Computed values

V8O15 [P-1] | r2SCAN+U | NN V–O separation: 1.70 Å
NaLa(SO4)2 [P-1], neutral La vacancy, La-rich | r2SCAN | unrelaxed E_form: 16.93 eV | change in net magnetic moment: 1 μB